First-principles data

LDA gives In2GaAlAs4 (space group I-4) (remark: doubtful: it includes the strain energy of another functional's geometry) a formation energy of -0.29 eV per atom.

r2SCAN+rVV10 gives Mg2Rh (space group P-3m1, #164) a formation energy of -0.34 eV per atom.